DFT (PBEsol) predicts that ScAgZnAl (F-43m) has a DOS within ~0.2 eV of EF of 0.302 states/eV per atom, a mean magnitude of the group velocity on the Fermi surface of 7.931 10⁵ m/s, a Hill shear modulus of 37.67 GPa, a VRH-averaged elastic modulus E of 100.5 GPa, a C11 of 124.1 GPa and a C12 of 88.87 GPa. r2SCAN meta-GGA predicts that the (110) face of Y2PdAg (P4/mmm) (d_slab = 5.0 Å) has a DOS within ~0.2 eV of EF of 0.929 states/eV per atom. DFT (PBEsol) predicts that CsCo2P2 (I4/mmm) has a DOS within ~0.2 eV of EF of 0.436 states/eV per atom, a Hill shear modulus of 45.82 GPa, a VRH-averaged elastic modulus E of 110.3 GPa, a C11 of 143.5 GPa, a C12 of 42.43 GPa and a C13 of 29.54 GPa. r2SCAN meta-GGA gives the (001) face of LaIrAl2 (Cmcm) (d_slab = 14.6 Å) a DOS within ~0.2 eV of EF of 0.590 states/eV per atom. r2SCAN meta-GGA predicts that the (010) face of Rh5Sn (C2/m) (d_slab = 5.8 Å) has a DOS within ~0.2 eV of EF of 1.572 states/eV per atom. vdW-DF2 predicts that the (11-20) face of hexagonal C40 TiSi2 (d_slab = 6.2 Å) has a DOS within ~0.2 eV of EF of 0.723 states/eV per atom. r2SCAN meta-GGA predicts that the (010) face of AuSn (Pnma) (d_slab = 10.7 Å) has a DOS within ~0.2 eV of EF of 0.428 states/eV per atom. HSE06 hybrid DFT gives the (100) face of ZrPd6Au2 (C2/m) (d_slab = 8.4 Å) a DOS within ~0.2 eV of EF of 0.251 states/eV per atom. r2SCAN meta-GGA gives VMnRuZn (F-43m) (remark: doubtful) a DOS within ~0.2 eV of EF of 0.650 states/eV per atom, a mean magnitude of the group velocity on the Fermi surface of 2.944 10⁵ m/s, a spin polarization ratio near the Fermi energy of -48.34 % and a largest local magnetic moment (spin contribution) of 3.342 μ_B. HSE06 hybrid DFT gives the (100) surface of CrB-type LaGa (Cmcm) (8.9 Å film) a DOS within ~0.2 eV of EF of 0.722 states/eV per atom. HSE06 hybrid DFT predicts that the (100) face of Ag8Ge (I4/mmm) (d_slab = 12.9 Å) has a DOS within ~0.2 eV of EF of 0.243 states/eV per atom. r2SCAN meta-GGA gives a (001) surface slab of Pt6Cu5Sb (about 12 Å thick, orientation given in the ordered crystal's axes, with nickel in place of the outermost copper) a DOS within ~0.2 eV of EF of 0.656 states/eV per atom, a spin polarization ratio near the Fermi energy of -36.12 % and a largest local magnetic moment (spin contribution) of 1.133 μ_B. DFT-LDA gives the (100) face of Sc2CoAl4Ge2 (I4/mmm) (d_slab = 8.0 Å) a DOS within ~0.2 eV of EF of 0.637 states/eV per atom. HSE06 hybrid DFT gives the (11-20) surface of PdAg (P-6m2) (5.6 Å film) a DOS within ~0.2 eV of EF of 0.313 states/eV per atom. DFT (PBEsol) gives the (010) face of Ba8ZnGa2 (C2/m) (d_slab = 8.6 Å) a DOS within ~0.2 eV of EF of 1.329 states/eV per atom. rVV10 gives Ca3RhCu (Pmmn) (remark: doubtful) a DOS within ~0.2 eV of EF of 0.553 states/eV per atom.